Simulation summary

| formula | space group | theory | result |
|---|---|---|---|
| Ni2Pd2Pt5 | C2/m | r2SCAN + spin-orbit coupling | Ni orbital magnetic moment (spin quantization axis along [1 0 0.82]) 0.042 Bohr magnetons; Pd orbital magnetic moment (spin quantization axis along [1 0 0.82]) 0.009 Bohr magnetons; Ni orbital moment for magnetization along the b axis 0.028 Bohr magnetons; Pd orbital moment for magnetization along the b axis 0.003 Bohr magnetons |
| CuAl2-type FeSn2 | - | r2SCAN + spin-orbit coupling | mL(Fe) with spins along the a direction 0.085 Bohr magnetons |
| Nb2MnNi9 | P4/mmm | r2SCAN + spin-orbit coupling | local orbital moment on Mn for spin quantisation along the c axis 0.015 Bohr magnetons; mL(Mn) with spins along the a direction 0.014 Bohr magnetons |
| BaFeF6 | I4/mmm | r2SCAN + spin-orbit coupling | local orbital moment on Fe for spin quantisation along the c axis 0.016 Bohr magnetons; mL(Fe) with spins along the a direction -0.004 Bohr magnetons |
| Sr3CrTi2O9 | C2/m | r2SCAN + spin-orbit coupling | Cr orbital moment for magnetization along the b axis -0.041 Bohr magnetons; orbital magnetic moment of chromium with spins along [102] -0.041 Bohr magnetons |
| FeNi12As3 | P4/mmm | r2SCAN + spin-orbit coupling | local orbital moment on Fe for spin quantisation along the c axis 0.051 Bohr magnetons; mL(Fe) with spins along the a direction 0.049 Bohr magnetons |
| MnPd4PtP | P4/mmm | r2SCAN + spin-orbit coupling | local orbital moment on Mn for spin quantisation along the c axis 0.021 Bohr magnetons; local orbital moment on Pt for spin quantisation along the c axis 0.010 Bohr magnetons; mL(Mn) with spins along the a direction 0.019 Bohr magnetons; mL(Pt) with spins along the a direction 0.017 Bohr magnetons |
| RaMnF4 | Cmc21 | r2SCAN + spin-orbit coupling | local orbital moment on Mn for spin quantisation along the c axis 0.002 Bohr magnetons; Mn orbital magnetic moment (spin quantization axis along [−0.55 1 0]) 0.002 Bohr magnetons |
| CrNi9Sn2 | P4/mmm | r2SCAN + spin-orbit coupling | local orbital moment on Cr for spin quantisation along the c axis -0.001 Bohr magnetons; mL(Cr) with spins along the a direction 0.004 Bohr magnetons |
| FeV2S4 | C2/m | r2SCAN + spin-orbit coupling | Fe orbital magnetic moment (spin quantization axis along [0.43 0 1]) 0.064 Bohr magnetons; V orbital magnetic moment (spin quantization axis along [0.43 0 1]) -0.024 Bohr magnetons |
| Fe7B3 | P6_3mc | r2SCAN + spin-orbit coupling | local orbital moment on B for spin quantisation along the c axis -0.002 Bohr magnetons; mL(B) with spins along the a direction -0.002 Bohr magnetons |
| WNi14Cu | P4/mmm | r2SCAN + spin-orbit coupling | local orbital moment on W for spin quantisation along the c axis 0.023 Bohr magnetons; mL(W) with spins along the a direction 0.012 Bohr magnetons |
| Ra2CeReO6 | Fm-3m | r2SCAN + spin-orbit coupling | local orbital moment on Ce for spin quantisation along the c axis -0.193 Bohr magnetons; local orbital moment on Re for spin quantisation along the c axis -0.153 Bohr magnetons; local orbital moment on O for spin quantisation along the c axis 0.003 Bohr magnetons; mL(Ce) with spins along the a direction -0.015 Bohr magnetons; mL(Re) with spins along the a direction -0.145 Bohr magnetons; mL(O) with spins along the a direction 0.003 Bohr magnetons |
| Ca2MnTe3 | Cmcm | r2SCAN + spin-orbit coupling | mL(Mn) with spins along the a direction 0.039 Bohr magnetons; local orbital moment on Mn for spin quantisation along the c axis 0.031 Bohr magnetons |
| V2CoRh | P4/mmm | r2SCAN + spin-orbit coupling | mL(Rh) with spins along the a direction 0.013 Bohr magnetons |
| Zr3TiGa2 | Cmmm | r2SCAN + spin-orbit coupling | mL(Ti) with spins along the a direction -0.033 Bohr magnetons; Ti orbital moment for magnetization along the b axis -0.033 Bohr magnetons |
| FeNi2 | Pnma | r2SCAN + spin-orbit coupling | Fe orbital moment for magnetization along the b axis 0.054 Bohr magnetons; mL(Fe) with spins along the a direction 0.053 Bohr magnetons |
| Co5Ru | Amm2 | r2SCAN + spin-orbit coupling | mL(Ru) with spins along the a direction 0.006 Bohr magnetons; Ru orbital moment for magnetization along the b axis 0.017 Bohr magnetons |
| VAgSb | P4/nmm | r2SCAN + spin-orbit coupling | local orbital moment on Sb for spin quantisation along the c axis -0.007 Bohr magnetons; mL(V) with spins along the a direction -0.010 Bohr magnetons; mL(Sb) with spins along the a direction -0.003 Bohr magnetons |
| BaCrSeO6 | C2 | r2SCAN + spin-orbit coupling | Cr orbital magnetic moment (spin quantization axis along [0.34 0.05 1]) -0.029 Bohr magnetons; Cr orbital magnetic moment (spin quantization axis along [−0.05 1 −0.10]) -0.025 Bohr magnetons |
| CrRh2Cu | Pmmm | r2SCAN + spin-orbit coupling | local orbital moment on Cr for spin quantisation along the c axis 0.019 Bohr magnetons; Cr orbital moment for magnetization along the b axis 0.001 Bohr magnetons |
| FeNiPd4 | C2/m | r2SCAN + spin-orbit coupling | Fe orbital magnetic moment (spin quantization axis along [1 0 0.64]) 0.066 Bohr magnetons; Ni orbital magnetic moment (spin quantization axis along [1 0 0.64]) 0.072 Bohr magnetons; Fe orbital moment for magnetization along the b axis 0.052 Bohr magnetons |
| FePt3 | Pmmm | r2SCAN + spin-orbit coupling | Fe orbital moment for magnetization along the b axis 0.064 Bohr magnetons; local orbital moment on Fe for spin quantisation along the c axis 0.085 Bohr magnetons |
| Fe2Ni3Rh | Cmmm | r2SCAN + spin-orbit coupling | local orbital moment on Fe for spin quantisation along the c axis 0.058 Bohr magnetons; local orbital moment on Rh for spin quantisation along the c axis 0.056 Bohr magnetons; Fe orbital moment for magnetization along the b axis 0.052 Bohr magnetons; Rh orbital moment for magnetization along the b axis 0.054 Bohr magnetons |